First-principles data

Calculations on In3AuBa (No. 107) ((110) in-plane biaxial strain of -2%) with hybrid DFT (HSE06) yield a density of states within about 0.2 eV of the Fermi level of 0.358 states/eV per atom, an energy relative to the unstrained cell of 5.608 meV/atom and a mean in-plane stress, positive in tension of -1.616 GPa.

Calculations on cubic InN with PBEsol on HSE06 bands with spin–orbit coupling (remark: doubtful) yield a hole mobility at 300 K (mean over directions) of 98.10 cm²/(V s) and a hole mobility at 300 K (along the stress) of 98.10 cm²/(V s). Measurements on InN (wurtzite, P63mc) find a hole mobility of 30 cm²/(V s) (300 K).

Calculations on Cs2MgH4 (I4/mmm) with sX-LDA yield a calculated smallest direct gap of 3.710 eV.

Calculations on Ni2Mo3 (No. 12) with optB86b-vdW yield a density of states within about 0.2 eV of the Fermi level of 0.521 states/eV per atom.